Computed values

Formula, Symmetry, System, Method, Remark, Result
argutite (GeO₂), -, "Co-for-Ge substitution, total magnetic moment 1 μB for q = 0 and 0 μB for q = -1", DFT (r2SCAN), a lower electronic state was found, mass-weighted atomic displacement between the relaxed 0 and -1 charge states 0.80 amu^½ Å; maximum ionic displacement between the 0 and -1 charge states 0.04 Å
MgO, Fm-3m, "C on O's site, net spin 1 μB at charge +3 and 2 μB at charge +2, in a metastable form at charge +3", DFT (r2SCAN), it has rearranged away from the named sites; one charge is never the lowest (negative U), mass-weighted atomic displacement between the relaxed +3 and +2 charge states 5.23 amu^½ Å; maximum ionic displacement between the +3 and +2 charge states 0.99 Å
diamond cubic Si, -, "Te on a lattice site next to Te on a lattice site, total magnetic moment 0 μB for q = +2 and 1 μB for q = +1", HISS, it has rearranged away from the named sites, mass-weighted atomic displacement between the relaxed +2 and +1 charge states 1.06 amu^½ Å; maximum ionic displacement between the +2 and +1 charge states 0.08 Å
wurtzite ZnO, P63mc, "Ga on Zn's site next to a vacancy of O, net spin 0 μB at charge +3 and 1 μB at charge +2, in a metastable form at charge +3", DFT (r2SCAN), one charge is never the lowest (negative U); the pair isn't bound at some charges, mass-weighted atomic displacement between the relaxed +3 and +2 charge states 6.02 amu^½ Å; maximum ionic displacement between the +3 and +2 charge states 0.56 Å
2H-WS2, P63/mmc, "vacancy of W, net spin 1 μB at charge -1 and 2 μB at charge -2", hybrid DFT (HSE06), the spin is unsure; an unsure charge correction, mass-weighted atomic displacement between the relaxed -1 and -2 charge states 1.18 amu^½ Å; maximum ionic displacement between the -1 and -2 charge states 0.04 Å
monoclinic O₂Zr, -, "interstitial Zr, total magnetic moment 1 μB for q = +1 and 0 μB for q = 0", hybrid DFT (HSE06), -, mass-weighted atomic displacement between the relaxed +1 and 0 charge states 1.83 amu^½ Å; maximum ionic displacement between the +1 and 0 charge states 0.14 Å
3C-CSi, "F4̄3m, no. 216", "Rh-for-Si substitution, total magnetic moment 0 μB for q = +1 and 1 μB for q = 0", hybrid DFT (HSE06), -, mass-weighted atomic displacement between the relaxed +1 and 0 charge states 0.73 amu^½ Å; maximum ionic displacement between the +1 and 0 charge states 0.06 Å
wurtzite GaN, P63mc, "Li on Ga's site next to Zn on Ga's site, net spin 2 μB at charge -1 and 1 μB at charge -2", DFT (r2SCAN), the pair isn't bound at some charges, mass-weighted atomic displacement between the relaxed -1 and -2 charge states 0.69 amu^½ Å; maximum ionic displacement between the -1 and -2 charge states 0.07 Å
c-In₂O₃, -, "Mg-for-In substitution next to an O vacancy defect, at the In site with 6 O neighbors (average distance 2.19 Å), spin moment 1 μB in the +2 charge state and 0 μB in the +1 charge state, with the +1 charge state in a metastable structure", hybrid DFT (HSE06), -, mass-weighted atomic displacement between the relaxed +2 and +1 charge states 2.80 amu^½ Å; maximum ionic displacement between the +2 and +1 charge states 0.32 Å